First-principles data

Pm-3m RuAl(100) on R-3m AgInO2(01-12)
functional: r2SCAN+rVV10
remark: this method failed a lab check: work of separation
W_sep: 2.36 J m⁻²

In substituting for Si at the MoSi2(110)/Si(111) interface, areal density 1.95 × 10¹⁴ cm⁻²
functional: r²SCAN
remark: the contact is strongly strained; an idealized interface; this method failed its lab check
energy on the substitutional site in the interior of Si relative to the main interface site: 1.29 eV
substitutional dopant energy in the sixth silicon atomic layer from the interface, referenced to the primary interface site: 1.23 eV
energy for Si-site substitution in the third atomic layer of Si with respect to the main interfacial site: 1.04 eV
energy difference ΔE for Si-site substitution in the first Si atomic layer, measured from the main interface site: 0.97 eV
energy change on moving the impurity from the main interface site to the Si site in the first atomic layer of MoSi2: 0.00 eV
energy of the dopant on an interfacial Si site with respect to the main interface site: 0.01 eV

MgS/Mg0.8125Hg0.1875S heterojunction, pseudomorphic on GaAs(001)
functional: HSE06 + spin-orbit coupling
Ec(Hg0.1875Mg0.8125S) - Ec(MgS): -0.845 eV
Ev(MgS) - Ev(Hg0.1875Mg0.8125S): -0.494 eV
calculated band gap Eg of MgS: 4.534 eV
calculated band gap Eg of Mg0.8125Hg0.1875S: 3.195 eV

BiOBr on MgAl2Se4
functional: r2SCAN+rVV10
areal binding energy: 11.17 meV/Å^2
vdW gap width: 3.551 Å
dipole-induced potential step at the interface: -0.009 eV